{"formula": "InGaZnO₄ (amorphous)", "case": "O atom (bonded to 3 Ga at 1.87 to 1.98 Å), sample 8, generated by quenching, no defect introduced", "xc": "r2SCAN with semicore states", "remark": "such values missed their lab check; a learned potential made the glass", "quadrupole coupling C_Q of ¹⁷O [MHz]": 3.21}
{"formula": "amorphous In-Zn-O with In:Zn = 1:2", "case": "O atom (bonded to 1 In and 3 Zn; 3.05 Å from the defect) at interstitial H (charge +1; as a hydroxyl; nearest metals Zn at 2.5 Å, Zn at 2.5 Å, In at 2.7 Å, In at 2.9 Å and Zn at 3.1 Å)", "xc": "HSE06 on r2SCAN geometries", "remark": "such values missed their lab check; a learned potential made the glass; includes a lasting rearrangement of the glass", "quadrupole coupling C_Q of ¹⁷O [MHz]": -2.62}
{"formula": "amorphous In-Ga-Zn oxide (In:Ga:Zn = 3:1:1)", "case": "O atom (bonded to 1 In, 1 Ga and 1 Zn at 1.86 to 2.14 Å), defect-free, quenched sample 1", "xc": "LAK on r2SCAN geometries", "remark": "such values missed their lab check; a learned potential made the glass", "quadrupole coupling C_Q of ¹⁷O [MHz]": 3.11}
{"formula": "In₂O₃ (amorphous)", "case": "O atom (bonded to 4 In at 2.22 to 2.38 Å), sample 1, generated by quenching, no defect introduced", "xc": "DFT-r2SCAN", "remark": "such values missed their lab check; a learned potential made the glass", "quadrupole coupling C_Q of ¹⁷O [MHz]": -2.25, "field-gradient asymmetry η": 0.76}
{"formula": "In-Ga-Zn oxide (amorphous, 2:2:1 metal atomic ratio)", "case": "O atom (bonded to 2 In and 1 Ga; 3.29 Å from the defect) at interstitial H (charge -1; as a hydroxyl; nearest metals Ga at 2.3 Å, In at 2.4 Å, In at 2.4 Å, Zn at 2.5 Å and Ga at 2.5 Å)", "xc": "LAK on r2SCAN geometries", "remark": "such values missed their lab check; a learned potential made the glass; it may ionize in a larger cell; metals trap two of the electrons, and in HSE06 such forms are almost never as stable as charge +1", "quadrupole coupling C_Q of ¹⁷O [MHz]": 5.68}
{"formula": "In-Ga-Zn oxide (amorphous, 1:1:2 metal atomic ratio)", "case": "O atom (bonded to 1 In and 3 Zn; 3.90 Å from the defect) at an O vacancy holding two H (charge +2; as one H on metal and a hydroxyl; the missing O was bonded to 1 In, 1 Ga and 2 Zn; nearest metals In at 2.0 Å, Zn at 2.2 Å, Zn at 2.4 Å, Ga at 2.6 Å and Zn at 3.5 Å)", "xc": "HSE06 on r2SCAN geometries", "remark": "such values missed their lab check; a learned potential made the glass; includes a lasting rearrangement of the glass", "quadrupole coupling C_Q of ¹⁷O [MHz]": -1.01}
{"formula": "amorphous In-Zn oxide (In:Zn = 1:1)", "case": "O atom (bonded to 3 In and 1 Zn; 2.60 Å from the defect) at an O vacancy holding two H (charge +2; as one H on metal and a hydroxyl; the missing O was bonded to 4 In; nearest metals In at 1.9 Å, In at 2.2 Å, In at 2.3 Å, In at 2.3 Å and Zn at 3.5 Å)", "xc": "LAK on r2SCAN geometries", "remark": "such values missed their lab check; a learned potential made the glass; the sign means little, as η is near 1", "quadrupole coupling C_Q of ¹⁷O [MHz]": 2.55}
{"formula": "In-Ga-Zn oxide (amorphous, 1:1:4 metal atomic ratio)", "case": "O atom (neighbours Ga at 1.89 Å (which has 4 O), Zn at 1.96 Å (4 O), Zn at 2.04 Å (4 O), Zn at 2.09 Å (5 O); 2.46 Å from the defect) at an O vacancy (charge +2; the missing O was bonded to 1 In and 3 Zn; nearest metals Zn at 2.0 Å, Zn at 2.3 Å, In at 2.4 Å, Zn at 2.6 Å and Zn at 3.3 Å)", "xc": "HSE06 on r2SCAN geometries", "remark": "such values missed their lab check; a learned potential made the glass; the sign means little, as η is near 1", "quadrupole coupling C_Q of ¹⁷O [MHz]": -3.06, "field-gradient asymmetry η": 0.82}
{"formula": "Ga₂O₃ (amorphous)", "case": "O atom (bonded to 3 Ga; 3.18 Å from the defect) at an O vacancy holding one H (charge +1; as H on metal; the missing O was bonded to 3 Ga; nearest metals Ga at 1.7 Å, Ga at 2.5 Å, Ga at 2.6 Å, Ga at 3.6 Å and Ga at 3.6 Å)", "xc": "HSE06 on r2SCAN geometries", "remark": "such values missed their lab check; a learned potential made the glass; includes a lasting rearrangement of the glass; the sign means little, as η is near 1", "quadrupole coupling C_Q of ¹⁷O [MHz]": 3.68}
{"formula": "amorphous In-Ga-Zn oxide (In:Ga:Zn = 4:2:3)", "case": "O atom (bonded to 3 In; 2.77 Å from the defect) at an O vacancy holding two H (charge +2; as one H on metal and a hydroxyl; the missing O was bonded to 3 In; nearest metals In at 2.1 Å, In at 2.5 Å, Zn at 2.8 Å, In at 2.9 Å and Zn at 3.4 Å)", "xc": "LAK on r2SCAN geometries", "remark": "such values missed their lab check; a learned potential made the glass", "quadrupole coupling C_Q of ¹⁷O [MHz]": 5.25}
{"formula": "amorphous Ga-Zn-O with Ga:Zn = 1:5", "case": "O atom (bonded to 1 Ga and 2 Zn at 1.84 to 1.95 Å), sample 2, generated by quenching, no defect introduced", "xc": "HSE06 on r2SCAN geometries", "remark": "such values missed their lab check; a learned potential made the glass; the sign means little, as η is near 1", "quadrupole coupling C_Q of ¹⁷O [MHz]": 4.78}
{"formula": "In-Ga-Zn oxide (amorphous, 2:1:3 metal atomic ratio)", "case": "O atom (bonded to 3 In and 1 Zn; 2.79 Å from the defect) at an O vacancy holding two H (charge 0; as two H on metals; the missing O was bonded to 1 In and 2 Zn; nearest metals Zn at 2.2 Å, In at 2.2 Å, Zn at 2.4 Å, In at 2.9 Å and Zn at 3.2 Å)", "xc": "HSE06 on r2SCAN geometries", "remark": "such values missed their lab check; a learned potential made the glass", "quadrupole coupling C_Q of ¹⁷O [MHz]": 3.20}
{"formula": "amorphous In-Ga-Zn oxide (In:Ga:Zn = 1:3:2)", "case": "O atom (bonded to 1 In, 1 Ga and 1 Zn; 2.75 Å from the defect) at an O vacancy holding two H (charge +2; as one H on metal and a hydroxyl; the missing O was bonded to 2 Ga and 1 Zn; nearest metals Ga at 1.9 Å, Ga at 2.0 Å, Zn at 2.9 Å, Ga at 3.3 Å and Ga at 3.3 Å)", "xc": "LAK on r2SCAN geometries", "remark": "such values missed their lab check; a learned potential made the glass", "quadrupole coupling C_Q of ¹⁷O [MHz]": 4.67}
{"formula": "In-Ga-Zn oxide (amorphous, 3:1:2 metal atomic ratio)", "case": "O atom (bonded to 2 In and 1 Ga at 1.83 to 2.21 Å), sample 4, generated by quenching, no defect introduced", "xc": "LAK on r2SCAN geometries", "remark": "such values missed their lab check; a learned potential made the glass", "quadrupole coupling C_Q of ¹⁷O [MHz]": 4.61}
{"formula": "amorphous Ga-Zn oxide (Ga:Zn = 1:1)", "case": "O atom (bonded to 1 Ga and 3 Zn; 4.00 Å from the defect) at an O vacancy (charge 0; the missing O was bonded to 2 Ga and 1 Zn; nearest metals Zn at 1.6 Å, Ga at 1.6 Å, Ga at 2.7 Å, Zn at 3.7 Å and Ga at 3.7 Å)", "xc": "HSE06 on r2SCAN geometries", "remark": "such values missed their lab check; a learned potential made the glass", "quadrupole coupling C_Q of ¹⁷O [MHz]": -4.66}
{"formula": "In-Ga-Zn oxide (amorphous, 2:3:1 metal atomic ratio)", "case": "O atom (bonded to 3 In and 1 Zn at 2.00 to 2.23 Å), sample 1, generated by quenching, no defect introduced", "xc": "LAK on r2SCAN geometries", "remark": "such values missed their lab check; a learned potential made the glass", "quadrupole coupling C_Q of ¹⁷O [MHz]": 2.25}
{"formula": "amorphous In-Ga-O with In:Ga = 1:5", "case": "O atom (bonded to 3 Ga at 1.82 to 1.92 Å), sample 1, generated by quenching, no defect introduced", "xc": "HSE06 on r2SCAN geometries", "remark": "such values missed their lab check; a learned potential made the glass", "quadrupole coupling C_Q of ¹⁷O [MHz]": 5.78}
{"formula": "amorphous Ga-Zn-O with Ga:Zn = 1:2", "case": "O atom (bonded to 1 Ga and 2 Zn at 1.81 to 1.94 Å) (the lower in coupling of 2 such), sample 1, generated by quenching, no defect introduced", "xc": "DFT-r2SCAN", "remark": "such values missed their lab check; a learned potential made the glass; the sign means little, as η is near 1", "quadrupole coupling C_Q of ¹⁷O [MHz]": 4.23, "field-gradient asymmetry η": 0.98}
{"formula": "In-Ga-Zn oxide (amorphous, 2:1:2 metal atomic ratio)", "case": "O atom (bonded to 3 In and 1 Zn; 3.76 Å from the defect) at interstitial H (charge +1; as a hydroxyl; nearest metals In at 2.6 Å, In at 2.7 Å, Zn at 2.7 Å, Zn at 2.8 Å and Zn at 3.0 Å)", "xc": "DFT-r2SCAN", "remark": "such values missed their lab check; a learned potential made the glass", "quadrupole coupling C_Q of ¹⁷O [MHz]": -1.52, "field-gradient asymmetry η": 0.63}
{"formula": "In-Ga-Zn oxide (amorphous, 1:3:6 metal atomic ratio)", "case": "O atom (bonded to 2 In and 1 Ga at 1.88 to 2.21 Å), sample 2, generated by quenching, no defect introduced", "xc": "DFT-r2SCAN", "remark": "such values missed their lab check; a learned potential made the glass; the sign means little, as η is near 1", "quadrupole coupling C_Q of ¹⁷O [MHz]": 1.97, "field-gradient asymmetry η": 0.95}
{"formula": "amorphous In-Ga-Zn oxide (In:Ga:Zn = 5:1:3)", "case": "O atom (bonded to 2 In and 1 Ga; 3.50 Å from the defect) at an O vacancy (charge +2; the missing O was bonded to 1 Ga and 2 Zn; nearest metals Zn at 2.4 Å, Zn at 2.5 Å, Ga at 2.7 Å, In at 2.9 Å and Ga at 3.4 Å)", "xc": "DFT-r2SCAN", "remark": "such values missed their lab check; a learned potential made the glass; the sign means little, as η is near 1", "quadrupole coupling C_Q of ¹⁷O [MHz]": -4.58, "field-gradient asymmetry η": 0.97}
{"formula": "In-Ga-Zn oxide (amorphous, 3:2:1 metal atomic ratio)", "case": "O atom (bonded to 2 In and 1 Ga at 1.82 to 2.12 Å) (the lower in coupling of 2 such), sample 1, generated by quenching, no defect introduced", "xc": "DFT-r2SCAN", "remark": "such values missed their lab check; a learned potential made the glass", "quadrupole coupling C_Q of ¹⁷O [MHz]": 5.42, "field-gradient asymmetry η": 0.58}
{"formula": "amorphous In-Ga-O with In:Ga = 3:1", "case": "O atom (bonded to 3 In and 1 Ga at 1.90 to 2.32 Å), sample 3, generated by quenching, no defect introduced", "xc": "r2SCAN with semicore states", "remark": "such values missed their lab check; a learned potential made the glass", "quadrupole coupling C_Q of ¹⁷O [MHz]": -2.16}
{"formula": "In-Ga-Zn oxide (amorphous, 5:1:6 metal atomic ratio)", "case": "O atom (neighbours Zn at 2.00 Å (which has 4 O), In at 2.08 Å (5 O), Zn at 2.10 Å (4 O), In at 2.13 Å (6 O); 3.52 Å from the defect) at interstitial H (charge -1; as H on metal; nearest metals Zn at 1.7 Å, In at 2.0 Å, In at 2.6 Å, Zn at 3.0 Å and Ga at 3.1 Å)", "xc": "DFT-r2SCAN", "remark": "such values missed their lab check; a learned potential made the glass; usually not the lowest form at this charge", "quadrupole coupling C_Q of ¹⁷O [MHz]": 3.28, "field-gradient asymmetry η": 0.47}
{"formula": "amorphous Ga-Zn-O with Ga:Zn = 2:1", "case": "O atom (bonded to 2 Ga and 1 Zn; 3.21 Å from the defect) at interstitial H (charge -1; as H on metal; nearest metals Zn at 1.6 Å, Zn at 1.7 Å, Zn at 2.4 Å, Zn at 2.8 Å and Ga at 3.5 Å)", "xc": "HSE06 on r2SCAN geometries", "remark": "such values missed their lab check; a learned potential made the glass; usually not the lowest form at this charge; includes a lasting rearrangement of the glass", "quadrupole coupling C_Q of ¹⁷O [MHz]": 5.65}
{"formula": "amorphous In-Ga-O with In:Ga = 1:1", "case": "O atom (bonded to 2 In and 1 Ga; 3.50 Å from the defect) at interstitial H (charge -1; as H on metal; nearest metals In at 1.9 Å, In at 2.0 Å, Ga at 2.6 Å, In at 2.9 Å and Ga at 3.4 Å)", "xc": "DFT-r2SCAN", "remark": "such values missed their lab check; a learned potential made the glass; usually not the lowest form at this charge; includes a lasting rearrangement of the glass", "quadrupole coupling C_Q of ¹⁷O [MHz]": 3.90, "field-gradient asymmetry η": 0.17}